DFT results

We ran r2SCAN meta-GGA on Hf5Sn3N (P63/mcm) and found that its DOS(EF) is 0.40 per eV per atom.
When Mg5Hg3 (P63/mcm) is calculated with r2SCAN meta-GGA, the DOS(EF) is 0.26 per eV per atom.
We ran r2SCAN meta-GGA on DyPd2Si2 (I4/mmm) and found that its DOS(EF) is 0.42 per eV per atom.
We ran r2SCAN+rVV10 on AgGe2SbTe4 (Fmm2) and found that its DOS(EF) is 0.008 per eV per atom.
When GaNbPd (I4mm) is calculated with r2SCAN meta-GGA, the DOS(EF) is 0.40 per eV per atom.
When AlCaIrZn (C2/m) is calculated with r2SCAN meta-GGA, the DOS(EF) is 0.50 per eV per atom.
We ran r2SCAN meta-GGA on AlGeLa (P-6m2) and found that its DOS(EF) is 0.20 per eV per atom.
We ran r2SCAN meta-GGA on Fr3O8Os2 (R-3m) and found that its DOS(EF) is 0.66 per eV per atom.
When As3Ba2GaPd4 (P-4m2) is calculated with r2SCAN meta-GGA, the DOS(EF) is 0.61 per eV per atom.
When Ge4La2Pd3Sn (P-4m2) is calculated with r2SCAN meta-GGA, the DOS(EF) is 0.29 per eV per atom.
When C15 W2Zr is calculated with r2SCAN meta-GGA, the DOS(EF) is 0.39 per eV per atom.
When ScNi4Si (Cmmm) is calculated with r2SCAN meta-GGA, the DOS(EF) is 0.62 per eV per atom.